{"formula": "gas-phase reaction ZnH(vinyl) → ZnH + vinyl", "xc": "a collision-limit estimate on ωB97M-V//PBE0-D3(BJ)", "remark": "not checked against measurements", "log10 of an upper bound on the high-pressure rate constant in s⁻¹ (200 °C)": -19.6, "log10 of an upper bound on the high-pressure rate constant in s⁻¹ (300 °C)": -13.1, "log10 of an upper bound on the high-pressure rate constant in s⁻¹ (400 °C)": -8.5}
{"formula": "the gas-phase reaction SnCpMe3 → SnMe3 + Cp", "xc": "a collision-limit estimate on ωB97M(2)//PBE0-D3(BJ)", "remark": "not checked against measurements", "log10 of an upper bound on the high-pressure rate constant in s⁻¹ (200 °C)": -8.4, "log10 of an upper bound on the high-pressure rate constant in s⁻¹ (300 °C)": -3.5, "log10 of an upper bound on the high-pressure rate constant in s⁻¹ (400 °C)": -0.2}
{"formula": "the gas-phase reaction GeI2 → GeI + I", "xc": "a collision-limit estimate on PBE0-D3(BJ)", "remark": "not checked against measurements; spin-orbit coupling is treated only roughly", "log10 of an upper bound on the high-pressure rate constant in s⁻¹ (200 °C)": -13.1, "log10 of an upper bound on the high-pressure rate constant in s⁻¹ (300 °C)": -8.1, "log10 of an upper bound on the high-pressure rate constant in s⁻¹ (400 °C)": -4.6}
{"formula": "the gas-phase reaction GaMe2(NCO) → GaMe2 + NCO", "xc": "a collision-limit estimate on r2SCAN-D4//PBE0-D3(BJ)", "remark": "not checked against measurements", "log10 of an upper bound on the high-pressure rate constant in s⁻¹ (200 °C)": -30.5, "log10 of an upper bound on the high-pressure rate constant in s⁻¹ (300 °C)": -21.9, "log10 of an upper bound on the high-pressure rate constant in s⁻¹ (400 °C)": -15.9}
{"formula": "the gas-phase reaction [InCl2(NEt2)]2 → 2 InCl2(NEt2)", "xc": "a collision-limit estimate on ωB97M-V//PBE0-D3(BJ)", "remark": "not checked against measurements", "log10 of an upper bound on the high-pressure rate constant in s⁻¹ (200 °C)": -6.3, "log10 of an upper bound on the high-pressure rate constant in s⁻¹ (300 °C)": -1.4, "log10 of an upper bound on the high-pressure rate constant in s⁻¹ (400 °C)": 2.0}
{"formula": "gas-phase reaction CoI2 → CoI + I", "xc": "a collision-limit estimate on PBE0-D3(BJ)", "remark": "not checked against measurements; spin-orbit coupling is treated only roughly", "log10 of an upper bound on the high-pressure rate constant in s⁻¹ (200 °C)": -15.4, "log10 of an upper bound on the high-pressure rate constant in s⁻¹ (300 °C)": -9.8, "log10 of an upper bound on the high-pressure rate constant in s⁻¹ (400 °C)": -6.0}
{"formula": "gas-phase reaction Ta(NtBu)(NH2)3 → Ta(NtBu)(NH2)2 + NH2", "xc": "a collision-limit estimate on r2SCAN-D4//PBE0-D3(BJ)", "remark": "not checked against measurements", "log10 of an upper bound on the high-pressure rate constant in s⁻¹ (200 °C)": -26.4, "log10 of an upper bound on the high-pressure rate constant in s⁻¹ (300 °C)": -18.5, "log10 of an upper bound on the high-pressure rate constant in s⁻¹ (400 °C)": -13.0}
{"formula": "the gas-phase reaction Fe(C6H6)(chd) → Fe(C6H6) + chd", "case": "chd: 1,3-cyclohexadiene", "xc": "a collision-limit estimate on r2SCAN-D4//PBE0-D3(BJ)", "remark": "not checked against measurements; the functionals disagree widely", "log10 of an upper bound on the high-pressure rate constant in s⁻¹ (200 °C)": -9.6, "log10 of an upper bound on the high-pressure rate constant in s⁻¹ (300 °C)": -4.4, "log10 of an upper bound on the high-pressure rate constant in s⁻¹ (400 °C)": -0.8}